Calculated properties

We ran r2SCAN+rVV10 on a Cu(001)/WO$_3$($\bar{1}$01) stack and found that its interfacial separation is 1.48 Å.

When Hf(0001) on Sr-ended SrHfO3(101) (orthorhombic perovskite structure) is calculated with r2SCAN+rVV10, the interfacial separation is 2.59 Å.